Calculated properties

At the r2SCAN+rVV10 level, cubic ZnS (100) grown on cubic Cu₃TaS₄ (100), fit 2 shows a shortest interatomic distance across the interface of 2.26 Å.

According to r2SCAN+rVV10, Pm-3m FeNi3(110) on R-3m B6O(01-12) has a shortest interatomic distance across the interface of 1.85 Å and an interface dipole Δ of -0.413 eV.